First-principles data

Q: What does r2SCAN give for Ca4BiAsO [I4mm]?
A: The 298 K rms displacement ⟨u_c²⟩^(1/2) of oxygen atoms is 0.108 Å and the 298 K rms displacement ⟨u_⊥c²⟩^(1/2) of oxygen atoms is 0.080 Å.